First-principles data

Q: What does PET-OMAD-S (machine-learned potential) give for CoGeHf in Pnma (under uniaxial strain of +1.5% in the [010] direction)?
A: The energy relative to the unstrained cell is 1.262 meV/atom and the uniaxial stress, positive in tension is 1.871 GPa.